DFT results

## interstitial boron impurity at a Σ5 [001](210) symmetric tilt boundary in NiAl (CsCl structure), solute coverage of 2.73 nm⁻²
LAK + Landauer transport results
remark: the same calculation in r2SCAN missed its lab check on pure metals' clean boundaries; may not be converged
excess specific resistance relative to the clean boundary: 0.082 fΩ m²
RA product: 0.933 fΩ m²
average reflection probability R: 48.6 %
Landauer G/A: 0.5212 ×10¹⁵ S/m²

## a-HfO₂ slab with 6.7 surface OH per nm², reaction O-H* + Hf(OtBu)4 → O-Hf(OtBu)3* + tBuOH (Hf(OtBu)4 = tetrakis(tert-butoxo)hafnium) at a full inhibitor layer of (dimethylamino)trimethylsilane (bound by SiMe3(NMe2) + H* → SiC3H9* + C2H7N; 2.5 per nm²), 1.19 nm² slab cell, gas phase at 10 Pa
transition-state theory on ωB97M-V//r²SCAN+rVV10 results
remark: not checked against measurements; a surface atom is drawn up, over an unknown barrier; crowded by its periodic images; from a constrained structure, not a true saddle; one patch of a glass that a learned potential made; the top may be a constrained point on the way into the layer; with estimated vibrations
log10(r_net / s⁻¹) per site at 150 °C, competing reactions neglected: -11.1
log10(r_net / s⁻¹) per site at 250 °C, competing reactions neglected: -10.6
log10(r_net / s⁻¹) per site at 350 °C, competing reactions neglected: -10.2

## aqueous [In(NO3)2(H2O)4]⁺, octahedral, singlet, ligand bound by 2 O; ligand, in any protonation state: nitrate
ωB97M-V/SMD//B3LYP-D4 with no outer waters results
ε_HOMO: -10.866 eV
ε_LUMO (orbital may be diffuse): 0.056 eV
Gibbs energy of solvation in a continuum solvent: -422.0 kJ mol⁻¹
μ about the COM: 3.23 D

## wurtzite GaN, Tc on Ga's site, net spin 2 μB at charge +2 and 1 μB at charge +1
HSE06 results
remark: such values missed their lab check
0 K emission peak width (FWHM) for capture of a CBM electron by the +2 charge state: 0.39 eV
emission linewidth at 0 K for hole capture by the +1 charge state: 0.40 eV

## gas-phase ion-pair formation e⁻ + BCl2(NMe3) → BCl2⁻ + NMe3⁺ + e⁻
ωB97M-V//ωB97X-D3(BJ) results
remark: not checked against measurements
minimum energy thermochemically required for the reaction at 0 K: 7.72 eV

## bare (111)-oriented rhodium surface, C atom (in C2H5; bonded to 2 H and C, and to Rh of the surface) of the adsorbed product of the step ZnEt2 → ZnEt* + Et*, at a coverage of 1.01/nm²
r²SCAN ΔSCF on r²SCAN+rVV10 geometries results
remark: its lab check passed, but had no case like this; the product may have lower forms
binding energy of the C 1s photoemission line (zero at the Fermi level, calibrated using one measured line): 282.94 eV

## amorphous InGaZnO4 of low density (5.24 g/cm³), O vacancy holding two H (charge +1; as one H on metal and a hydroxyl; the missing O was bonded to 1 In, 1 Ga and 1 Zn; nearest metals Ga at 1.7 Å, Zn at 2.0 Å, Zn at 2.9 Å, In at 3.0 Å and In at 3.6 Å)
r²SCAN results
remark: not checked against measurements; a learned potential made the glass
RMS field spread σB of the whole In, Ga and H EPR hyperfine pattern about its center of gravity: 510.2 mT
rms width of the whole ESR spectrum from In, Ga and H hyperfine coupling with the dominant nucleus omitted: 50.4 mT
PR_spin (fraction of cell, ≈170 atoms): 0.039

## N-covered Cu(110) at a coverage of 2.8 N atoms/nm², starting from the clean surface, removal of one surface atom as Cu(g), periodic surface cell, 0.72 nm² in area
RPBE//r²SCAN+rVV10 results
remark: not checked against measurements; an upper bound
ΔE_rem (minimum over sites found, any ligands supplied by the surface): 3.33 eV

## second transition state in the aqueous cleavage of the Si-Si bond of SiH3-SiH3 (a cluster model of silicon) by OH⁻ with N(CH3)4⁺, 3 further explicit waters, etchant at 1 mol/L, its parts already together, associative path; at this point: Si-Si breaks
B3LYP-D4/C-PCM results
silicon–silicon separation along the bond to the leaving group: 2.732 Å
unsigned wavenumber of the imaginary mode: 128 cm^-1

## MoCl₅ on θ = 0.5 ML O (threefold hollows, 2×1) on Mo(110), adsorbed without dissociation, 0.89/nm²
rev-vdW-DF2 results
remark: partly dissociated, with a bond stretched by over 18%; at best metastable, as a reacted form is lower in r2SCAN+rVV10
d_min(Cl_ads-Mo_surf): 2.52 Å

## In(NMe2)3 adsorbed on hydroxylated wurtzite ZnO(10-10), with 3.0 terminal OH, 3.0 bridging OH and 3.0 H2O per nm², coverage 0.75 per nm², intact
r²SCAN+rVV10 results
remark: not checked against measurements; counts from the monomer, though the vapour can be largely dimers; at best metastable, as a reacted form is lower in r2SCAN+rVV10; a bond of the surface opens
Ead (negative values indicate attraction to the surface): -1.84 eV

## amorphous Ga-Zn-O with Ga:Zn = 1:5, O atom (bonded to 1 Ga and 2 Zn; 2.49 Å from the defect) at an O vacancy holding one H (charge -1; as H on metal; the missing O was bonded to 1 Ga and 3 Zn; nearest metals Zn at 1.4 Å, Zn at 1.9 Å, Zn at 2.0 Å, Ga at 2.3 Å and Zn at 3.3 Å)
r²SCAN results
remark: such values missed their lab check; a learned potential made the glass; it may ionize in a larger cell; metals trap two of the electrons, and in HSE06 such forms are almost never as stable as charge +1
C_Q (e²qQ/h) of ¹⁷O: 3.39 MHz
η (EFG): 0.33

## perovskite cell of 4 SrTiO₃ units with 1 of its titanium atoms replaced by zirconium, (110)-oriented film under +2% biaxial strain, space group P1, pseudocubic setting with a ≤ b
GGA-PBEsol results
remark: the same calculation in PBEsol on the r2SCAN+rVV10 structure missed its lab check; for one orientation of the dopants
a-axis high-frequency permittivity ε∞: 5.51
high-frequency relative permittivity ε∞ in the b direction: 5.52
optical-frequency dielectric constant for E ∥ c: 5.34

## amorphous oxide with a metal composition of In:Ga:Zn = 2:1:1, In atom (bonded to 6 O; to 5 O without the defect; 3.17 Å from the defect) at interstitial H (charge -1; as a hydroxyl; nearest metals In at 2.7 Å, In at 2.8 Å, In at 2.9 Å, Ga at 2.9 Å and Ga at 2.9 Å)
HSE06 on r²SCAN geometries results
remark: such values missed their lab check, which had only other elements; a learned potential made the glass; metals trap two of the electrons, and in HSE06 such forms are almost never as stable as charge +1; includes a lasting rearrangement of the glass
indium-115 quadrupolar coupling C_Q: -96 MHz

## a-Ta₂O₅ slab with 4.7 surface OH per nm², reaction HfCp(OMe)3 → HfC8H14O3(H)* (in which the surface's O-H bond parts, with what it took from the surface in brackets; HfCp(OMe)3 = (cyclopentadienyl)trimethoxohafnium), 1.27 nm² slab cell, gas phase at 10 Pa
transition-state theory on ωB97M-V//r²SCAN+rVV10 results
remark: r2SCAN+rVV10 missed its lab check on sticking probabilities; from a constrained structure, not a true saddle; includes a rearrangement of the surface; one patch of a glass that a learned potential made; the slab has a lower form; with estimated vibrations
common logarithm of the forward reaction rate coefficient (per second, from the adsorbed state) at 250 °C: 11.3

## monoclinic ZrO₂, H-for-O substitution (HO), threefold-coordinated O site, +1 charge state, free-carrier scattering neglected, directionally averaged
HSE06 (partly with r²SCAN force constants) + T-matrix and Boltzmann transport results
remark: the same calculation in r2SCAN missed its lab check on dopants that give free carriers; the defect's scattering is probably a little low; the host's anharmonic force constants fit less well than usual
lattice heat conductivity for 1 × 10¹⁷ defects per cubic centimetre at 300 K: 11.1 W/m-K
lattice component of the thermal conductivity at 300 K with 1 × 10¹⁸ defects per cm³: 11.1 W/m-K
lattice thermal conductivity at 300 K for a defect concentration of 1 × 10¹⁹ cm⁻³: 11.0 W/m-K
phononic thermal conductivity at 300 K with 1 × 10²⁰ defects per cubic centimeter: 10.6 W/m-K
lattice thermal conductivity (LTC) with 1 × 10^21 defects/cm^3 at T = 300 K: 8.13 W/m-K

## amorphous oxide with a metal composition of In:Ga:Zn = 4:1:1, In atom (bonded to 5 O at 2.13 to 2.17 Å), no defects, quench #1
r²SCAN results
remark: such values missed their lab check, which had only other elements; a learned potential made the glass
indium-115 quadrupolar coupling C_Q: 212 MHz
η (EFG): 0.39

## CH₃CH₂CH₂CH₃ on the Si-terminated (111) surface of C54-phase TiSi₂
optB88-vdW//rev-vdW-DF2 results
remark: the same calculation in rev-vdW-DF2 missed its lab check on binding energies
adsorption Gibbs free energy ΔG_ads(T, p) at T = 200 °C and p = 10 Pa, harmonic approximation: 0.64 eV
adsorption Gibbs free energy ΔG_ads(T, p) at T = 300 °C and p = 10 Pa, harmonic approximation: 0.86 eV
adsorption Gibbs free energy ΔG_ads(T, p) at T = 400 °C and p = 10 Pa, harmonic approximation: 1.07 eV

## gas-phase ion-pair formation e⁻ + SnH(OMe)2 → Sn(OMe)2⁺ (rearranged) + H⁻ + e⁻
CCSD(T)//ωB97X-D3(BJ) results
remark: not checked against measurements
minimum energy thermochemically required for the reaction at 0 K: 8.58 eV

## BH₃ on Si(100)-(2×1) bearing an OH–H pair on every dimer in the same-side (non-alternating) arrangement along the row, adsorbed without dissociation, 0.85/nm²
r²SCAN+rVV10 results
Bader net charge on the adsorbed molecule or its fragments: -0.02 e
vacuum-level change caused by the adsorbate: 0.54 eV

## Ge-I, Mg interstitial (Mgᵢ)
DD-RSH-CAM results
remark: an unsure finite-size correction; a lower state may be missing; spin-orbit coupling matters here, and is left out; a less sure level; may be too deep; this method missed its lab check
(2+/+) double donor level above the valence band: 0.56 eV
(2+/+) double donor level below the conduction band: 0.15 eV

## GaSb (F-43m), cleavage on the (110) plane, cut between atomic planes 2.17 Å apart, with Ga and Sb outermost on both sides
r²SCAN results
remark: not checked against measurements
ideal work of separation to form two surfaces relaxed with (1×1) periodicity: 1.124 J m-2
rigid decohesion energy (sum over both surfaces, no relaxation): 1.974 J m-2
critical cleavage stress σc for rigid separation: 12.4 GPa
displacement jump at peak traction: 0.6 Å
unrelaxed cleavage energy per broken bond: 1.64 eV

## NaCl-type AlN with 12.5% Mg and 12.5% Sn substitution on the cation sublattice, fully relaxed, single Al₃₆Mg₆Sn₆N₄₈ SQS
r²SCAN+rVV10 results
cell volume per cation: 17.88 Å³

## As DB with one Al, one Ga and one In back bond near the Al₂O₃/As-terminated In₀.₅Ga₀.₅As(001) interface, 1.1 Å into the In0.5Ga0.5As from interface 1, the upper As-terminated (001) face of In0.5Ga0.5As against Al2O3, total charge -1, reaction: As-H + H in a bond of the channel → bare As + H2
r²SCAN results
remark: one path at one site in one model; the bonds that change differ from those named; the H2 is bound to the site; not checked against measurements
forward reaction barrier: 1.22 eV